First-principles data

InSn2VCl8 [P-1] / r2SCAN+U+rVV10 / V-projected spin moment magnitude from a calculation with spin-orbit coupling: 1.75 Bohr magnetons / total m_s (with SOC): 2.00 μB per formula unit
TiTa2Se4 [C2/m] / r2SCAN / Ti-projected spin moment magnitude from a calculation with spin-orbit coupling: 1.04 Bohr magnetons / total m_s (with SOC): 1.39 μB per formula unit